Computed values

## (101) face of α-cristobalite (SiO2) bearing 4.9 single silanols (≡Si–OH) per square nanometre, reaction O-AlMeCl* + NH3 → O-AlMe(NH2)* + HCl (co-reactant's ligand exchange; following O-H* + AlMe2Cl → O-AlMeCl* + CH4; the grafted Al is bonded to one O and one OH of the surface), A_cell = 1.63 nm²
r2SCAN+rVV10 results
highest occupied level of the slab (before the step, relative to vacuum): -7.32 eV
lowest unoccupied level of the slab (before the step, relative to vacuum): -1.82 eV